crystal & symmetry & theory & average volume per atom [Å³/atom] \\
\hline
niobium platinum germanide NbPtGe & No. 62 & r²SCAN & 16.0 \\
Fe$_2$PtAu$_3$Ir$_2$ intermetallic & No. 47 & r²SCAN & 15.3 \\